Simulation summary

1. PdRb2P2 in Cmcm: DFT-HSE06 calculated least direct gap 1.99 eV, calculated band gap with spin-orbit coupling 1.76 eV
2. Rb2CrAgH6 in P-3m1: DFT-HSE06 calculated least direct gap 3.38 eV
3. TiNaK2F6 in Immm: DFT-HSE06 calculated least direct gap 3.26 eV
4. Np2BaRb2S7 in I4/mmm: DFT-HSE06 calculated least direct gap 1.16 eV